[r2SCAN meta-GGA] W2N (I41/amd), free-standing 0.48 nm diameter [110] nanowire, 9 atoms per repeat, as W6N3, 300 K, current along the wire (remark: not checked against measurements; partly reconstructed from the ideal cut; magnetic here, unlike the bulk, perhaps spuriously; functionals differ widely on its moments; another spin state competes): G_ball = 1.00 G₀, Sharvin conductance per unit area = 0.433 ×10¹⁵ S/m², area-normalized ballistic conductance relative to bulk = 0.498, conductivity relative to bulk at the same constant relaxation time = 0.351, max(Gup, G_down)/G_total in the ballistic limit = 50 %
[RPBE on rescaled r²SCAN geometries] tungsten carbide (WC) (P-6m2), free-standing 1.49 nm diameter [10-10] nanowire, 84 atoms per unit cell, composition W42C42, T = 300 K, transport along the wire axis (remark: not checked against measurements; functionals differ widely on its moments; the k-mesh may miscount a channel): G_ball = 4.25 G₀, Sharvin conductance per unit area = 0.187 ×10¹⁵ S/m², area-normalized ballistic conductance relative to bulk = 0.680, conductivity relative to bulk at the same constant relaxation time = 0.192, majority-spin fraction of the ballistic conductance = 49 %
[r2SCAN meta-GGA] osmium monosilicide (OsSi) (Pm-3m), free-standing 0.94 nm diameter [111] nanowire, 28 atoms per unit cell, composition Os14Si14, T = 300 K, transport along the wire axis (remark: not checked against measurements): Sharvin conductance at a Fermi-level offset of -0.2 eV = 7.01 G₀, Sharvin conductance at a Fermi-level offset of -0.1 eV = 7.48 G₀, Sharvin conductance at a Fermi-level offset of +0.1 eV = 5.73 G₀, Sharvin conductance at a Fermi-level offset of +0.2 eV = 4.57 G₀
[PBEsol on rescaled r²SCAN geometries] HfSi2 (Cmcm), free-standing 1.3 nm diameter [100] nanowire, 30 atoms per repeat, as Hf10Si20, 300 K, current along the wire (remark: not checked against measurements; partly reconstructed from the ideal cut): G_ball = 4.26 G₀, Sharvin conductance per unit area = 0.252 ×10¹⁵ S/m², area-normalized ballistic conductance relative to bulk = 0.671, conductivity relative to bulk at the same constant relaxation time = 0.242
[r2SCAN meta-GGA] Al3Os2 (I4/mmm), free-standing 1.5 nm diameter [100] nanowire, 40 atoms per unit cell, composition Al24Os16, T = 300 K, transport along the wire axis (remark: not checked against measurements; magnetic here, unlike the bulk, perhaps spuriously; functionals differ widely on its moments; its moments gain little, and may vanish with more k-points): Sharvin conductance at a Fermi-level offset of -0.2 eV = 14.9 G₀, Sharvin conductance at a Fermi-level offset of -0.1 eV = 14.5 G₀, Sharvin conductance at a Fermi-level offset of +0.1 eV = 11.8 G₀, Sharvin conductance at a Fermi-level offset of +0.2 eV = 12.4 G₀
[PBEsol + non-self-consistent spin-orbit coupling on rescaled r²SCAN geometries] palladium monosilicide (PdSi) (Pnma), free-standing 0.47 nm diameter [010] nanowire, 4 atoms per unit cell, composition Pd2Si2, T = 300 K, transport along the wire axis (remark: not checked against measurements): Sharvin conductance at a Fermi-level offset of -0.2 eV = 1.98 G₀, Sharvin conductance at a Fermi-level offset of -0.1 eV = 1.49 G₀, Sharvin conductance at a Fermi-level offset of +0.1 eV = 1.49 G₀, Sharvin conductance at a Fermi-level offset of +0.2 eV = 2.92 G₀
[RPBE on rescaled r²SCAN geometries] PtAl2 (Fm-3m), free-standing 1.15 nm diameter [100] nanowire, 36 atoms per repeat, as Al24Pt12, 300 K, current along the wire (remark: not checked against measurements; partly reconstructed from the ideal cut): Sharvin conductance at a Fermi-level offset of -0.2 eV = 5.52 G₀, Sharvin conductance at a Fermi-level offset of -0.1 eV = 5.29 G₀, Sharvin conductance at a Fermi-level offset of +0.1 eV = 5.21 G₀, Sharvin conductance at a Fermi-level offset of +0.2 eV = 5.57 G₀
[PBEsol on rescaled r²SCAN geometries] Nb3Al (Pm-3n), free-standing 1.02 nm diameter [100] nanowire, 24 atoms per repeat, as Al6Nb18, 300 K, current along the wire (remark: not checked against measurements): G_ball = 4.20 G₀, Sharvin conductance per unit area = 0.407 ×10¹⁵ S/m², area-normalized ballistic conductance relative to bulk = 0.421, conductivity relative to bulk at the same constant relaxation time = 0.273, majority-spin fraction of the ballistic conductance = 66 %
[r2SCAN meta-GGA] titanium (Ti) (P63/mmc), free-standing 1.07 nm diameter [0001] nanowire, 24 atoms per unit cell, T = 300 K, transport along the wire axis (remark: not checked against measurements; magnetic here, unlike the bulk, perhaps spuriously; functionals differ widely on its moments): G_ball = 5.04 G₀, Sharvin conductance per unit area = 0.436 ×10¹⁵ S/m², area-normalized ballistic conductance relative to bulk = 0.635, conductivity relative to bulk at the same constant relaxation time = 0.453, max(Gup, G_down)/G_total in the ballistic limit = 50 %